DFT (PBE) gives InSc2GaN4 (I-4m2, #119) ([100], [001] shear strain component = +4.5%) an E_strain of 9.136 meV per atom and a σ_shear of 6.149 GPa.
GFN1-xTB (tight binding) gives ordered Ge0.5Si2.5N4 (Pm, #6) (+2% equibiaxial strain in (001), other strain components zero) an E_strain of 11.89 meV per atom and a half-trace of the in-plane stress tensor (compression negative) of 7.910 GPa.
DFT (PBE) gives a freestanding sheet of Hf2ZrS2Se4 (-2% in-plane biaxial strain) an E_strain of 8.865 meV per atom and an avg. in-plane σ2D (tension > 0) of -1.835 N/m.
PET-OMat-S (machine-learned potential) predicts that ZrRuC (P-62m) (-1.2% biaxial strain in the (11-20) plane) has an E_strain of 5.618 meV per atom and a half-trace of the in-plane stress tensor (compression negative) of -5.817 GPa.
DFT (LDA) gives CuAu-ordered Ga0.5Al0.5N (-1.5% [001] uniaxial strain) an E_strain of 1.353 meV per atom.
DFT (PBEsol) gives Cu2ZnSnS4 (I-4) (-0.75% uniaxial strain along [001]) an E_strain of 0.191 meV per atom and a tension-positive uniaxial stress of -0.387 GPa.
Stillinger-Weber (force field) gives CdZn2S3 (P3m1, #156) (+1.2% (0001) biaxial strain) an E_strain of 2.880 meV per atom and a half-trace of the in-plane stress tensor (compression negative) of 1.804 GPa.
DFT (PBEsol) predicts that Na3BrI2 (P-3m1, #164) (+2% (0001) biaxial strain) has an E_strain of 2.112 meV per atom and a half-trace of the in-plane stress tensor (compression negative) of 0.548 GPa.
DFT (PBEsol) gives GaSc3O6 (R3, #146) (+0.5% (0001) biaxial strain) an E_strain of 0.561 meV per atom and a half-trace of the in-plane stress tensor (compression negative) of 1.855 GPa.
SevenNet-l3i5 (machine-learned potential) gives NdPt5 (P6/mmm, #191) (uniaxial strain ∥ [0001]: +2%, transverse dimensions constant) an E_strain of 7.257 meV per atom and a tension-positive uniaxial stress of 5.982 GPa.
PET-OMat-S+D3(BJ) (machine-learned potential) predicts that Cs4Au6S5 (P31m, #157) (uniaxial strain ∥ [11-20]: -1.5%, transverse dimensions constant) has an E_strain of 0.470 meV per atom and a tension-positive uniaxial stress of -0.353 GPa.
Stillinger-Weber (force field) gives Cd3ZnS4 (Cm) (+1.2% uniaxial strain along [100]) an E_strain of 1.038 meV per atom and a tension-positive uniaxial stress of 1.192 GPa.
DFT (PBE) gives GeSi2O6 (C2, #5) (+0.5% (100) biaxial strain) an E_strain of 0.109 meV per atom and a half-trace of the in-plane stress tensor (compression negative) of 0.468 GPa.
DFT (LDA) predicts that Mg2SnSiN4 (I-4) (-0.75% uniaxial strain along [100]) has an E_strain of 0.299 meV per atom and a tension-positive uniaxial stress of -0.988 GPa.
SevenNet-l3i5 (machine-learned potential) gives Pt2TlS3 (P-3m1, #164) (-0.75% (0001) biaxial strain) an E_strain of 0.769 meV per atom and a half-trace of the in-plane stress tensor (compression negative) of -0.710 GPa.
MACE-MPA-0 (machine-learned potential) predicts that Fe (I4/mmm) (+0.8% biaxial strain in the (001) plane) (remark: doubtful) has an E_strain of 0.368 meV per atom and a half-trace of the in-plane stress tensor (compression negative) of 0.642 GPa.
PET-OMat-S (machine-learned potential) predicts that AgCuAl3 (P3m1) (-2.4% biaxial strain in the (0001) plane) has an E_strain of 10.04 meV per atom and a half-trace of the in-plane stress tensor (compression negative) of -4.192 GPa.
MACE-MPA-0 (machine-learned potential) predicts that YCuOS (Pmm2) (+2.4% biaxial strain in the (001) plane) has an E_strain of 11.12 meV per atom and a half-trace of the in-plane stress tensor (compression negative) of 4.307 GPa.
DFT (LDA) predicts that zinc-blende CdO (-1% (110) biaxial strain) has an E_strain of 0.987 meV per atom and a half-trace of the in-plane stress tensor (compression negative) of -0.989 GPa.
PET-OMat-S (machine-learned potential) predicts that InGa2N3 (P3m1, #156) (+1% (0001) biaxial strain) has an E_strain of 2.607 meV per atom and a half-trace of the in-plane stress tensor (compression negative) of 3.061 GPa.
PET-MAD-S 1.6+D3(BJ) (machine-learned potential) predicts that ordered Ga0.25Al0.75N (P3m1, #156) (uniaxial strain ∥ [0001]: +1.6%, transverse dimensions constant) has an E_strain of 3.116 meV per atom and a tension-positive uniaxial stress of 5.887 GPa.
SevenNet-l3i5+D3(BJ) (machine-learned potential) predicts that WMoS2Se2 (P3m1, #156) (+4.5% (0001) biaxial strain) has an E_strain of 50.81 meV per atom and a half-trace of the in-plane stress tensor (compression negative) of 9.338 GPa.
SevenNet-0 (machine-learned potential) gives Y4HfZrO10 (Amm2, #38) (+1.5% (100) biaxial strain) an E_strain of 5.840 meV per atom and a half-trace of the in-plane stress tensor (compression negative) of 3.855 GPa.
SevenNet-l3i5 (machine-learned potential) gives ZrMoN2 (R-3m, #166) ([11-20], [0001] shear strain component = +1.8%) an E_strain of 1.057 meV per atom and a σ_shear of 1.643 GPa.
SevenNet-l3i5+D3(BJ) (machine-learned potential) predicts that cubic K3Bi (Fm-3m) (+2% uniaxial strain along [110], other dimensions held) has an E_strain of 1.406 meV per atom and a tension-positive uniaxial stress of 0.564 GPa.
PET-OMat-S (machine-learned potential) predicts that CaCu5-type LaNi5 (+3% equibiaxial strain in (11-20), other strain components zero) has an E_strain of 22.76 meV per atom and a half-trace of the in-plane stress tensor (compression negative) of 7.959 GPa.
MACE-MPA-0+D3(BJ) (machine-learned potential) gives TiSnS3Se (P3m1, #156) (+1.6% (0001) biaxial strain) an E_strain of 5.107 meV per atom and a half-trace of the in-plane stress tensor (compression negative) of 2.308 GPa.
rigid-ion Morse (force field) gives GeSiO4 (Cmmm) (+3% uniaxial strain along [010]) an E_strain of 10.80 meV per atom and a tension-positive uniaxial stress of 12.48 GPa.
PET-OMat-S (machine-learned potential) gives Cr4ZrMo3N8 (Cm, #8) (-1.2% [010] uniaxial strain) an E_strain of 1.503 meV per atom and a tension-positive uniaxial stress of -4.193 GPa.
DFT (PBEsol) gives rock-salt SnTe (-1.5% (001) biaxial strain) an E_strain of 6.502 meV per atom and a half-trace of the in-plane stress tensor (compression negative) of -2.319 GPa.
PET-OMat-S (machine-learned potential) predicts that NbMo3N4 (P-6m2) (+2% biaxial strain in the (10-10) plane) has an E_strain of 17.77 meV per atom and a half-trace of the in-plane stress tensor (compression negative) of 13.14 GPa.
PET-OMAD-S (machine-learned potential) gives Ba2ZrTiO6 (P4/mmm, #123) (-1% [110] uniaxial strain) an E_strain of 1.135 meV per atom and a tension-positive uniaxial stress of -2.718 GPa.